Computed values

Within MACE-MPA-0 (machine-learned potential), monoclinic Sc6N3SO2 [C2/m, no. 12] is found to have a B0 of 175 GPa. Within DFT (PBEsol), tetragonal HfCr5Ga2 [P-4m2, no. 115] is found to have a B0 of 190 GPa. Within PET-OMat-S (machine-learned potential), orthorhombic RePt5 [Cmmm, no. 65] is found to have a B0 of 253 GPa. BeHgS2 [P-4m2] was studied in PET-MAD-S 1.6 (machine-learned potential), where its B0 equals 76 GPa. Within hybrid DFT (HSE06), cubic HfZrMn4 [F-43m, no. 216] (remark: doubtful) is found to have a B0 of 70 GPa. Within MACE-MPA-0 (machine-learned potential), tetragonal Pt2Rh3Al5 [P4/mmm, no. 123] (remark: doubtful: the cell is unstable against strain in DFT) is found to have a B0 of 189 GPa. tetragonal Au2Sn [I4/mmm, no. 139] was studied in PET-OMAD-S (machine-learned potential), where its B0 equals 105 GPa. Within PET-OMAD-S (machine-learned potential), tetragonal PtAl4 [I4/mmm, no. 139] is found to have a B0 of 101 GPa. trigonal KLaGeF6 [P3, no. 143] was studied in DFT (PBEsol), where its B0 equals 42 GPa. Within MACE-MPA-0 (machine-learned potential), orthorhombic PbGe2Si5 [Pmm2, no. 25] is found to have a B0 of 67 GPa. Within SevenNet-0 (machine-learned potential), CaScCu2Ge2 [P-3m1] is found to have a B0 of 75 GPa. Within MACE-MPA-0 (machine-learned potential), hexagonal Mg3RuGa3Ge2 [P-62m, no. 189] is found to have a B0 of 63 GPa. Within PET-OMAD-S+D3(BJ) (machine-learned potential), rhombohedral Hg2Zn3SeTe4 [R3m, no. 160] is found to have a B0 of 52 GPa. hexagonal SrAg2Al3 [P6/mmm, no. 191] was studied in PET-MAD-S 1.6 (machine-learned potential), where its B0 equals 65 GPa. ZnHgS2 [P3m1] was studied in Stillinger-Weber (force field), where its B0 equals 85 GPa. Within DFT (PBEsol), In2TeS5 [P1] is found to have a B0 of 19 GPa.